DFT results

Crystal; Symmetry; System; Theory; Remark; Formation energy E_f [eV]; measured
selenium; P3_121; neutral interstitial Se, relative to the pure elements, supercell of 27 atoms; DFT (PBEsol); -; 2.23; -
Ge7 Si4 Sn3; I-4m2; neutral Ge on the Si site (site 2 of 2), relative to the pure elements, supercell of 28 atoms; DFT-LDA; doubtful: it includes the strain energy of another functional's geometry; -0.18; -
rutile titania; P4_2/mnm; neutral H in an interstitial position, 24-atom supercell, Ti-rich conditions; DFT-LDA; -; -0.16; -
hexagonal graphite (carbon); -; neutral single vacancy (site 2 of 2), relative to the pure elements, supercell of 36 atoms; LCBOP (force field); doubtful: it includes the strain energy of another functional's geometry; 7.93; -
silicon diphosphide; Pbam; neutral vacant Si site (site 2 of 2), 48-atom supercell, P-rich conditions; PBE+D3; doubtful: it includes the strain energy of another functional's geometry; 1.93; -
arsenic selenide; -; neutral vacant As site (6-fold site) in a sheet, 30-atom supercell, Se-rich conditions; MACE-MPA-0 (machine-learned potential); -; 0.68; -
Pd1 S3 Se3 Ta2; Cm; neutral vacant S site (site 3 of 3), relative to the pure elements, supercell of 27 atoms; PET-OMat-S (machine-learned potential); doubtful: it includes the strain energy of another functional's geometry; 2.16; -
GeSiC2; R3m; neutral Ge vacancy, 28-atom cell, from the pure elements; PET-OMat-S (machine-learned potential); -; 4.68; -
tetragonal lanthanum dicarbide; -; neutral vacant La site, 24-atom supercell, C-rich conditions; WC; doubtful: it includes the strain energy of another functional's geometry; 5.55; -
Al2 Ga5 Sb7; Imm2; neutral vacant Ga site (site 2 of 3), relative to the pure elements, supercell of 28 atoms; SevenNet-l3i5 (machine-learned potential); -; 1.25; -
Cd2ZnSeSTe; Pmm2; neutral Zn-on-Cd antisite (site 1 of 4), 24-atom cell, from the pure elements; DFT (PBE); -; -0.11; -
Al1 N2 Sc1; P-4m2; neutral vacant Al site, relative to the pure elements, supercell of 32 atoms; DFT (PBEsol); doubtful: it includes the strain energy of another functional's geometry; 8.71; -
Mg2CdZnO4; R-3m; neutral Mg-on-Cd antisite, 32-atom cell, from the pure elements; SevenNet-0 (machine-learned potential); -; -3.21; -
Hf3Zr2N5; R-3m; neutral Zr vacancy, 30-atom cell, from the pure elements; r2SCAN meta-GGA; doubtful; 2.53; -
Cd3 Se1 Te2; P3m1; neutral vacant Te site (site 2 of 4), relative to the pure elements, supercell of 36 atoms; revPBE+D3; -; 1.98; -
ilmenite LN; -; neutral Nb on the Li site, relative to the pure elements, supercell of 40 atoms; WC; doubtful: it includes the strain energy of another functional's geometry; 2.47; -
Ga1 In1 S2; Pmn2_1; neutral vacant S site (next to 1 Ga and 2 In), relative to the pure elements, supercell of 32 atoms; DFT (PBEsol); -; 2.23; -
Cs3 O8 Sc1 V2; P-3m1; neutral vacant Cs site (12-fold site), relative to the pure elements, supercell of 28 atoms; DFT (PBE); -; 4.10; -
Al2 Ga1 In1 N4; Pmm2; neutral vacant Ga site, relative to the pure elements, supercell of 32 atoms; DFT (PBEsol); -; 7.50; -
hexagonal-diamond Ge; P63/mmc; neutral Ge vacancy, 48-atom cell, from the pure elements; WC; doubtful: it includes the strain energy of another functional's geometry; 2.07; Ge (Fd-3m): vacancy formation energy = 192.9 kJ/mol
Nb1 Se2 Te2 W1; P3m1; neutral Nb on the W site, relative to the pure elements, supercell of 24 atoms; revPBE; doubtful: it includes the strain energy of another functional's geometry; -1.03; -
Mg1 O10 P2 Ti2; P2_1/c; neutral interstitial Ti, relative to the pure elements, supercell of 30 atoms; SevenNet-l3i5+D3(BJ) (machine-learned potential); -; -0.43; -
Al1 In1 P1 Sb1; R3m; neutral vacant P site, relative to the pure elements, supercell of 28 atoms; r2SCAN meta-GGA; -; 3.23; -
Ge2 S1 Se1 Zr2; P4mm; neutral Ge on the Zr site (next to 4 Ge, 4 S and 1 Se), relative to the pure elements, supercell of 24 atoms; PET-MAD-S 1.6 (machine-learned potential); -; 4.41; -